Simulation summary

compound; symmetry; system; method; remark; result
hexagonal Ti2Ge; P-62m, #189; -; optB88-vdW; -; enthalpy of formation -0.59 eV per atom
Ti3Pt; Pm-3n; -2% biaxial strain in the (111) plane; MS2; -; electronic density of states near the Fermi level (within about 0.2 eV) 1.155 states/eV per atom
L12 TiIr3; Pm-3m, #221; -; PBEsol; -; "electronic density of states near the Fermi level (within about 0.2 eV) 0.668 states/eV per atom; ⟨v_F⟩ 4.886 10⁵ m/s; Hill shear modulus 190.2 GPa; E_Hill 478.2 GPa; single-crystal elastic constant C11 492.3 GPa; single-crystal elastic constant C12 246.1 GPa"
Ga2Al3P2Sb3; R3m; -; PBEsol; -; "lowest zone-center optical phonon frequency (negative if imaginary) 34.98 cm⁻¹; direction-averaged lattice contribution to the thermal conductivity at 300 K 18.89 W/m-K; κ_L (⊥ c, 300 K) 21.77 W/m-K; Tr(κ_L)/3 at 300 K with zero isotopic mass variance 19.18 W/m-K"
tetragonal NbSiAs; P4/nmm, #129; -2% (110) biaxial strain; MACE-MPA-0 (machine-learned potential); -; "total energy per atom referenced to zero strain 17.28 meV per atom; mean in-plane stress (negative in compression) -8.695 GPa"
rhombohedral Cd2ScBiO6; R3, #146; -; HSE06; -; enthalpy of formation -1.64 eV per atom
orthorhombic ordered Cs0.5Rb0.5AuF4; Imm2, #44; -; PET-MAD-S 1.6 (machine-learned potential); -; enthalpy of formation -1.97 eV per atom
orthorhombic Y4AsP2Te; Cmmm, #65; -; r2SCAN; -; electronic density of states near the Fermi level (within about 0.2 eV) 0.215 states/eV per atom
rhombohedral NaLuS2; R-3m, #166; biaxially strained by +3% in the (0001) plane, cell otherwise fixed; mBJ; -; calculated bandgap energy 3.80 eV
tetragonal Hf2TiNbN; P4/mmm, #123; -; PBEsol; -; bulk modulus B 177 GPa
SrPtSO6; P312; -; LDA; doubtful: it includes the strain energy of another functional's geometry; enthalpy of formation -1.75 eV per atom
hexagonal HfSiC2; P6_3mc, #186; under 7.5 GPa pressure; WC; -; volume 12.5 Å^3/atom
cubic TaVMoRh; F-43m, #216; -; PBEsol+SOC; -; electronic density of states near the Fermi level (within about 0.2 eV) 1.203 states/eV per atom
NbRhCo4; F-43m; -; HISS; -; volume 13.2 Å^3/atom
Ba2TeCl2; P-3m1; -; GLLB-SC; -; direction-averaged hole mass m_h (harmonic mean) 1.938 m₀
tetragonal CdZn5Te6; P-4m2, #115; -; Stillinger-Weber (force field); -; volume 29.3 Å^3/atom